DFT results

compound	symmetry	functional	result
orthorhombic ZrMnAl	Amm2	r2SCAN	PDOS(E<sub>F</sub>) of zirconium 4d orbitals per eV per atom of Zr 0.76; PDOS(E<sub>F</sub>) of manganese 3d orbitals per eV per atom of Mn 0.53; PDOS(E<sub>F</sub>) of aluminum 3p orbitals per eV per atom of Al 0.21
monoclinic HgAu<sub>2</sub>S<sub>2</sub>	C2/m	r2SCAN+rVV10	electron effective mass along an axis tilted 11 degrees from [10−1] 0.14 m_e; electron effective mass along the b axis 0.36 m_e; electron effective mass along an axis tilted 5 degrees from [101] 1.2 m_e
tetragonal V<sub>2</sub>MoPt	P4/mmm	r2SCAN	abs. cross section per particle volume (small sphere in water, 400–700 nm) 10 μm²/μm³; abs. cross section per particle volume (small sphere in water, 700–1350 nm) 2.7 μm²/μm³
KLiUSe3	Cmcm	r2SCAN+rVV10	occupied Se 4p band center relative to the Fermi level -2.73 eV
CdSnAsP	Cc	r2SCAN+rVV10	band center ε_4s − E<sub>VBM</sub> of occupied As states -10.71 eV; 4p orbital population per As atom (occupied states) 4.0; band center ε_4p − E<sub>VBM</sub> of occupied As states -2.50 eV; 3p orbital population per P atom (occupied states) 4.1; band center ε_3p − E<sub>VBM</sub> of occupied P states -2.77 eV
orthorhombic ordered InSb<sub>0.75</sub>P<sub>0.25</sub>	Pmm2	r2SCAN+rVV10	lightness in the CIE L*a*b* color space 70; color coordinate a* 1; b* coordinate in CIELAB colour space 2; metric chroma C*<sub>ab</sub> 2
Sr7CaCo3Fe5O24	Cm	HSE06	theoretical band gap in one spin channel 1.69 eV
CdPtPuO6	P-31c	r2SCAN	formation energy from the elements -1.64 eV/atom